Simulation summary

compound; case; theory; remark; result
niobium at the Σ3 (112)[1-10] symmetric tilt grain boundary in fcc copper; 1 solute atom per 0.63 nm²; DFT (r2SCAN); this method missed its lab check; solute segregation energy to the lowest-energy site from a substitutional site in bulk Cu (negative if bound) -0.37 eV
Sn segregated to the coincidence interface between Cu(001) and TiN(001); solute at the most open of the Cu sites, 0.83 nm² of interface per solute, matching 13:9 surface unit cells, rotated 33.7°, TiN at 1.5% and 1.5% strain; DFT (r2SCAN); "not checked against measurements; an idealized interface, with no sites tried inside the TiN"; segregation energy relative to a substitutional site in bulk Cu (negative = favorable segregation) -0.80 eV
Be at the coincidence interface of Cu(111) with bcc Ta(110); one solute atom per 0.78 nm², matched at 14:10 surface cells, rotated by 10.2°, Ta strained by 3.1% and -2.7%; DFT (r2SCAN); "not checked against measurements; an idealized interface, with no sites tried inside the Ta"; solute segregation energy to the lowest-energy site from a substitutional site in bulk Cu (negative if bound) -0.27 eV
F at the coincidence interface of Cu(111) with C-terminated 3C-SiC(-1-1-1); one solute atom per 0.72 nm², matched at 13:9 surface cells, rotated by 13.9°, SiC strained by -1.4% and -1.4%; DFT-PBEsol; "not checked against measurements; an idealized interface, with no sites tried inside the SiC"; solute segregation energy to the lowest-energy site from a substitutional site in bulk Cu (negative if bound) -0.52 eV
Hf at the coincidence interface of Cu(111) with N-terminated WC-type TaN(0001); one solute atom per 0.66 nm², matched at 4:3 surface cells, rotated by 30°, TaN strained by -0.6% and -0.6%; DFT (r2SCAN); "not checked against measurements; an idealized interface, with no sites tried inside the TaN; may depend strongly on the coverage; the two sides sheared, so it depends on the coverage"; solute segregation energy to the lowest-energy site from a substitutional site in bulk Cu (negative if bound) -3.06 eV
Zr at the coherent interface of Cu(111) with two sheets of h-BN; one solute atom per 0.66 nm², matched at 1:1 surface cells, rotated by 0°, BN strained by 0.7% and 0.7%; r2SCAN+rVV10; "not checked against measurements; an idealized interface, with no sites tried inside the BN"; solute segregation energy to the lowest-energy site from a substitutional site in bulk Cu (negative if bound) -0.59 eV
Ni at the coincidence interface of Cu(111) with two sheets of graphene; one solute atom per 0.66 nm², matched at 12:13 surface cells, rotated by 16.1°, graphene strained by -1.5% and -1.5%; rev-vdW-DF2; "not checked against measurements; an idealized interface, with no sites tried inside the graphene"; solute segregation energy to the lowest-energy site from a substitutional site in bulk Cu (negative if bound) 0.01 eV
Ta at the coincidence interface of Cu(111) with Ta-terminated trigonal Ta2N(0001); solute at an Cu site, 3.1 Å from the interface plane, 0.72 nm² of interface per solute atom, matching 13:9 surface unit cells, rotated 13.9°, Ta2N at -1.2% and -1.2% strain; DFT (r2SCAN); "not checked against measurements; an idealized interface, with no sites tried inside the Ta2N"; segregation energy relative to a substitutional site in bulk Cu (negative = favorable segregation) -0.39 eV